First-principles data

GaTiSb (space group Fdd2, No. 43), (010) in-plane biaxial strain of +2.4% by PBE+rVV10L → density of states within about 0.2 eV of the Fermi level 0.380 states/eV per atom
WMoP₂Br₂ (space group P6̄m2, No. 187) by DFT-LDA → density of states within about 0.2 eV of the Fermi level 0.862 states/eV per atom